Simulation summary

- cerium ruthenium silicide CeRuSi3 (No. 107), point defect Pd_Ru, 1/5 substitution: DFT (r2SCAN) lattice constant a 4.190 Å, lattice constant c 9.901 Å, mean distance from the doped site to its 5 nearest neighbours 2.403 Å, change in volume per atom 0.317 %
- vacancy-ordered double perovskite rubidium hexabromotitanate(IV): hybrid DFT (HSE06) lattice constant a 10.68 Å, density 3.805 g/cm³, mean distance to the nearest neighbour 2.789 Å, mean distance from Br to its nearest neighbour 2.506 Å; vs lab value: a = 10.46 Å (K2PtCl6 type, X-ray powder diffraction)
- Al4NP3 (No. 8), point defect O_N, doped with 25% oxygen: DFT (r2SCAN) lattice constant a 12.12 Å, lattice constant b 3.752 Å, lattice constant c 6.356 Å, change in volume per atom 1.395 %
- W3MoSe5Te3 (P1), Cl substituting for Te (next to 3 W), 1 in 12: r2SCAN+rVV10 lattice constant a 3.375 Å, lattice constant b 5.838 Å, lattice constant c 14.06 Å, mean distance from the doped site to its 3 nearest neighbours 2.497 Å, change in volume per atom -1.052 %
- intermetallic PtAg (No. 59), point defect Au_Ag, 1/16 substitution: DFT-PBEsol lattice constant a 2.778 Å, lattice constant b 4.708 Å, lattice constant c 4.831 Å, mean distance from the doped site to its 14 nearest neighbours 2.946 Å, change in volume per atom 0.136 %
- intermetallic BaZnIn4 (No. 11), point defect Eu_Ba, 1/4 substitution: DFT-PBEsol lattice constant a 4.622 Å, lattice constant b 7.456 Å, lattice constant c 9.170 Å, mean distance from the doped site to its 15 nearest neighbours 3.559 Å, change in volume per atom -2.000 %
- intermetallic Hf6GaBi2 (No. 189): DFT (r2SCAN) lattice constant a 7.594 Å, lattice constant c 3.954 Å
- intermetallic MgWRh2 (No. 123): DFT (r2SCAN) lattice constant a 2.872 Å, lattice constant c 7.158 Å
- Ba2Mg4Sn3Sb (P-4m2), Bi substituting for Sb, 1 in 4: DFT (r2SCAN) lattice constant a 4.990 Å, lattice constant c 11.89 Å, mean distance from the doped site to its 4 nearest neighbours 2.982 Å, change in volume per atom 0.432 %
- Pt3Cu (P4/mmm): DFT (r2SCAN) lattice constant a 2.738 Å, lattice constant c 7.677 Å, density 18.71 g/cm³, mean distance to the nearest neighbour 2.669 Å, shortest distance between two atoms 2.646 Å
- zirconium cobalt phosphide Zr4CoP (No. 124), point defect Al_Co, 1/4 substitution: DFT (r2SCAN) lattice constant a 6.455 Å, lattice constant c 5.405 Å, mean distance from the doped site to its 10 nearest neighbours 2.796 Å, change in volume per atom 1.239 %
- Zn3Ga2Ge3N8 (No. 81), point defect P_N (next to 1 Ga, 2 Ge and 1 Zn), 1/16 substitution: DFT (r2SCAN) lattice constant a 4.597 Å, lattice constant c 8.954 Å, mean distance from the doped site to its 4 nearest neighbours 2.211 Å, change in volume per atom 4.014 %
- tetragonal barium yttrium tantalate: hybrid DFT (HSE06) lattice constant a 5.950 Å, lattice constant c 8.463 Å, density 7.099 g/cm³, mean distance to the nearest neighbour 2.186 Å, mean distance from Ba to its 12 nearest neighbours 2.986 Å
- Cd4Zn3SeS6 (No. 5), middle dopant pair: hybrid DFT (HSE06) lattice constant a 5.699 Å, lattice constant b 40.44 Å, lattice constant c 5.699 Å, shortest distance between the two Se atoms 5.785 Å
- Ti2Rh4Ni2B (I4/mmm), V substituting for Ti, 1 in 8: DFT (r2SCAN) lattice constant a 5.543 Å, lattice constant c 7.358 Å, mean distance from the doped site to its 12 nearest neighbours 2.685 Å, change in volume per atom -0.346 %
- ordered Mg0.5Cd0.5Se (No. 8), point defect Cl_Se (site 5 of 6), 1/18 substitution: DFT (r2SCAN) lattice constant a 15.84 Å, lattice constant b 4.293 Å, lattice constant c 10.20 Å, mean distance from the doped site to its 4 nearest neighbours 2.771 Å, change in volume per atom 1.195 %
- monoclinic aluminum niobate, point defect Mn_Al, 1/6 substitution: hybrid DFT (HSE06) lattice constant a 12.26 Å, lattice constant b 3.764 Å, lattice constant c 6.469 Å, mean distance from the doped site to its 6 nearest neighbours 1.992 Å, change in volume per atom 1.358 %
- intermetallic Mg2RuSn (No. 194): DFT (r2SCAN) lattice constant a 4.544 Å, lattice constant c 8.631 Å
- ilmenite nickel titanate (No. 148), point defect Mo_Ti, doped with 25% molybdenum: DFT (r2SCAN) (remark: not the ground state; doubtful) lattice constant a 5.034 Å, lattice constant c 13.82 Å, mean distance from the doped site to its 6 nearest neighbours 2.020 Å, change in volume per atom 1.090 %
- Be3ZnCd2Se3Te3 (No. 157): DFT-PBEsol lattice constant a 7.030 Å, lattice constant c 6.713 Å, density 5.415 g/cm³, mean distance to the nearest neighbour 2.365 Å, shortest distance between two atoms 2.220 Å
- CoNi5 (P2/m): DFT (r2SCAN) lattice constant a 3.488 Å, lattice constant b 3.475 Å, lattice constant c 5.507 Å, density 9.240 g/cm³, mean distance to the nearest neighbour 2.451 Å, mean distance from Co to its 12 nearest neighbours 2.458 Å
- rubidium uranium gold selenide RbUAuSe3 (No. 63): DFT-PBEsol lattice constant a 4.113 Å, lattice constant b 15.16 Å, lattice constant c 10.53 Å, density 7.666 g/cm³, mean distance to the nearest neighbour 2.756 Å, shortest distance between two atoms 2.543 Å
- LiLuSTe (P3m1), I substituting for Te, 1 in 9: DFT (r2SCAN) lattice constant a 4.122 Å, lattice constant c 6.953 Å, mean distance from the doped site to its 6 nearest neighbours 3.066 Å, change in volume per atom 0.023 %
- ordered Ge1.5Si1.5N4 (No. 174), point defect C_Ge, 1/6 substitution: DFT (r2SCAN) lattice constant a 7.650 Å, lattice constant c 2.947 Å, mean distance from the doped site to its 4 nearest neighbours 1.532 Å, change in volume per atom -5.102 %
- tantalum niobium tungsten carbide TaNb3W2C3 (No. 156): DFT (r2SCAN) lattice constant a 3.103 Å, lattice constant c 14.52 Å
- HfFeIr2Co2Ga2 (No. 115): DFT-PBEsol lattice constant a 4.011 Å, lattice constant c 6.642 Å
- Co2AlSi (Fm-3m): DFT-PBEsol lattice constant a 5.562 Å, density 6.676 g/cm³, mean distance to the nearest neighbour 2.408 Å, shortest distance between two atoms 2.408 Å
- BaNi2As2O8 (R-3), Ir substituting for As, 1 in 8: hybrid DFT (HSE06) lattice constant a 4.968 Å, lattice constant c 24.17 Å, mean distance from the doped site to its 4 nearest neighbours 1.841 Å, change in volume per atom 0.753 %
- KNaC2 (Pnma), Rb substituting for K, 1 in 8: DFT (r2SCAN) lattice constant a 7.408 Å, lattice constant b 5.484 Å, lattice constant c 7.612 Å, mean distance from the doped site to its 12 nearest neighbours 3.281 Å, change in volume per atom 1.107 %
- intermetallic Pt2NiCu5 (No. 55): DFT (r2SCAN) lattice constant a 5.216 Å, lattice constant b 10.44 Å, lattice constant c 3.636 Å
- W4MoS6Te4, P substituting for S (site 2 of 6) in a sheet, 1 in 18: DFT (r2SCAN) lattice constant a 3.335 Å, lattice constant b 28.66 Å, height between the outermost atoms 4.030 Å, mean distance from the doped site to its 3 nearest neighbours 2.408 Å, change in area per atom 0.467 %
- lutetium scandium hafnium oxide LuScHfO5 (No. 36): DFT (r2SCAN) lattice constant a 3.968 Å, lattice constant b 10.55 Å, lattice constant c 10.77 Å